formula; system; theory; remark; result
alpha-quartz silica; P substituting for Si neighboring F substituting for O (P_Si–F_O), charge -1, spin 1/2, about C1 symmetry, nucleus: O with 2 Si at 1.60 to 1.67 Å, 3.69 Å from the atom with the most spin; PBEsol on HSE06 geometries; this charge is never the stable one; "Fermi contact hyperfine coupling a_iso of ¹⁷O -24.6 MHz; ¹⁷O dipolar hyperfine coupling T (A∥ = a_iso + 2T) -5.01 MHz; ¹⁷O quadrupolar coupling constant C_Q -4.59 MHz; N↑ − N↓ in the atom's Voronoi cell 0.037 electrons"
baddeleyite-type hafnium oxide; C substituting for O (C_O), charge +3, spin 1/2, on the O site with 3 Hf at a mean 2.08 Å, about C1 symmetry, nucleus: O with 1 C at 1.40 Å and 3 Hf at 2.19 to 2.60 Å, 1.4 Å from the atom with the most spin; r2SCAN on HSE06 geometries; in a test radical the isotropic part was over 25% off the all-electron value; "Fermi contact hyperfine coupling a_iso of ¹⁷O -19.4 MHz; ¹⁷O dipolar hyperfine coupling T (A∥ = a_iso + 2T) -14.7 MHz"